| Formula | Case | Functional | Remark | Number of contacts per unit area between film Pb and electrode Cu atoms [per nm²] | Length of the shortest contact between lead in the film and copper in the electrode [angstrom] | Average Pb(film)–Cu(electrode) contact distance [angstrom] |
|---|---|---|---|---|---|---|
| tetragonal (P4mm) PbTiO3(001) sandwiched between short-circuited Cu(001) electrodes | 16 cation planes thick, ending in TiO2 below and PbO above, fcc Cu strained to fit the film, abrupt single-domain model, polarized toward the top interface, reached by spontaneous reversal from the opposite polarity, at the interface that the polarization points toward | r2SCAN+rVV10 | not checked against measurements; the electrode is strained by up to 8.7%; the film reconstructed here | 6.6 | 2.57 | 2.57 |